Ba$_{2}$ZnSi$_{2}$O$_{7}$ (C2/c, No. 15), Cl-for-O substitution (Cl$_\text{O}$) (site 4 of 4), 1 out of 14 | r2SCAN-L (remark: doubtful: it includes the strain energy of another functional's geometry) | energy of substitution: 4.7 eV
Pt$_{5}$Cu(100) slab (C2/m, No. 12), 17.4 Å thick | HSE06 (remark: doubtful: it includes the strain energy of another functional's geometry) | surface formation energy: 1.9 J m⁻²
Ba$_{4}$TeSe$_{3}$S$_{4}$ (Cm, No. 8) | r2SCAN+D3(BJ) | electron effective mass m*: 0.86 m_0
Y$_{3}$GaSi$_{3}$ (Imm2, No. 44), neutral Ga-on-Si antisite (Ga$_\text{Si}$) (3-fold site), 35-atom supercell | v2-sregTM | DOS near E$_{F}$ (about ±0.4 eV): 0.455 states/eV per atom
Sr$_{4}$Bi$_{2}$Sb (I$\bar{4}$2d, No. 122) | LDA | DOS near E$_{F}$ (about ±0.4 eV): 0.755 states/eV per atom
SrMgLaIn (P4mm), (110) surface, 13.9 Å film | rVV10 | vacuum work function: 3.4 eV
Sn$_{6}$CGe$_{5}$ (P1, No. 1), P-for-Ge substitution (P$_\text{Ge}$) (site 5 of 5), 1 out of 10 | LDA | DOS near E$_{F}$ (about ±0.4 eV): 0.189 states/eV per atom
Tc$_{2}$P$_{3}$ (C2/m, No. 12) | r2SCAN | a: 12.34 Å | unit cell dimension b: 3.110 Å | lattice parameter c: 9.012 Å | calculated density: 6.686 g cm⁻³ | mean distance to the closest neighbouring atom: 2.318 Å | angle β between the conventional lattice vectors a and c: 123.9 deg
Sn3S4Se2 (C2/m), sheet, 2 layers | HSE06@PBE | IP: 6.6 eV
CaIn$_{2}$Ir$_{4}$Ge$_{4}$, (001)-oriented film, ~13 Å thick, indexed on the ordered crystal's axes, outermost Ge replaced by Si | HSE06 | DOS near E$_{F}$ (about ±0.2 eV): 0.270 states/eV per atom
Co$_{4}$Pd(11$\bar{2}$0) slab (R$\bar{3}$m, No. 166), 5.1 Å thick | HSEsol (remark: doubtful: it includes the strain energy of another functional's geometry) | surface formation energy: 1.9 J m⁻²
Mn$_{2}$FeAs (F$\bar{4}$3m, No. 216) | PBEsol | DOS near E$_{F}$ (about ±0.4 eV): 0.759 states/eV per atom | spin polarization near E$_{F}$: 75.11 % | maximum spin magnetic moment on a single atom: 2.626 μB
SrN6 (Fddd), Si substituting for N (3-fold site), 1 in 36 | r2SCAN | energy of substitution: 2.8 eV
Mn$_{5}$Si$_{3}$ (P6$_{3}$/mcm, No. 193), Cu-for-Mn substitution (Cu$_\text{Mn}$) (15-fold site), 1 out of 20 | r2SCAN (remark: doubtful: it includes the strain energy of another functional's geometry) | energy of substitution: -5.3 eV
Pd5Se4 (P21/c), (010) surface, 9.2 Å film | optB88-vdW | DOS near E$_{F}$ (about ±0.2 eV): 0.588 states/eV per atom
Y$_{2}$Sc$_{3}$InN$_{6}$ (P2/m, No. 10), As-for-N substitution (As$_\text{N}$) (next to 4 Sc and 2 Y), 1 out of 12 | HSE06 | theoretical widest band gap in the vicinity of the Fermi level: 0.936 eV | theoretical energy gap between occupied and unoccupied states: 0.936 eV
Sr2CaGa2Ge2 (Immm), (010) surface, 11.6 Å film | PET-OMat-S (machine-learned potential) | surface formation energy: 0.7 J m⁻²
Te(010) slab (P2$_{1}$2$_{1}$2$_{1}$, No. 19), 8.5 Å thick | HSE06 | theoretical lowest direct bandgap: 0.988 eV [experiment: bulk Te (hexagonal, P3121): band gap 0.32 eV (electrical conductivity)]
La$_{3}$Pt$_{2}$NiIn$_{3}$(10$\bar{1}$0) slab (P$\bar{6}$2m, No. 189), 6.6 Å thick | HISS | vacuum work function: 2.6 eV
TiCu$_{9}$In$_{2}$ (C2/m, No. 12), neutral Cu-on-In antisite (Cu$_\text{In}$), 36-atom supercell | r2SCAN+rVV10 | DOS near E$_{F}$ (about ±0.4 eV): 0.506 states/eV per atom
Y$_{5}$GeTe$_{4}$, (001)-oriented film, slab thickness of about 9 Å | r2SCAN | DOS near E$_{F}$ (about ±0.2 eV): 0.434 states/eV per atom
NbVInC (P-3m1), Ga substituting for In, 25% Ga | HSE06 | DOS near E$_{F}$ (about ±0.4 eV): 0.387 states/eV per atom
Ac$_{2}$SiBr$_{2}$ (P$\bar{3}$m1, No. 164), 2D form, 1-layer-thick film | N12 | electron affinity (EA): 4.0 eV
AgAuPdSn(110) slab (F$\bar{4}$3m, No. 216), 4.6 Å thick | PBEsol (remark: doubtful: the cells may differ in a second way, such as a distortion that only some of them made, so their differences needn't come from the stated change) | surface formation energy: 0.9 J m⁻²
Sc2BiO2 (I4/mmm), (101) surface, 7.0 Å film | HSE12 | theoretical bandgap: 0.0 eV
Fe$_{5}$Ir (Cmmm, No. 65) | LDA | theoretical bandgap: 0.0 eV
NbSn$_{3}$S$_{7}$Se (P3m1, No. 156), Ga-for-Sn substitution (Ga$_\text{Sn}$) (site 3 of 3), 1 out of 9 | HSE06+D3(BJ) | DOS near E$_{F}$ (about ±0.4 eV): 0.273 states/eV per atom
TiAl3-type Pd$_{3}$In, Y-for-In substitution (Y$_\text{In}$), Y doping level: 20% | mBEEF | DOS near E$_{F}$ (about ±0.4 eV): 0.478 states/eV per atom
ordered Hf$_{0.5}$Zr$_{0.5}$Cr$_{2}$ (F$\bar{4}$3m, No. 216), neutral vacant Hf site (Vac$_\text{Hf}$), 24-atom supercell | MS2 | DOS near E$_{F}$ (about ±0.4 eV): 1.149 states/eV per atom
Pd6NiAl2 (Fmmm), (001) surface, 12.0 Å film | PBEsol | vacuum work function: 4.9 eV
Cu2Sb2Se5 (C2/m) | HSE06+D3(BJ) | DOS near E$_{F}$ (about ±0.2 eV): 0.444 states/eV per atom
Y4PoTe3 (Pm-3m) | PET-MAD-S 1.6 (machine-learned potential) | V/N: 30 Å³ per atom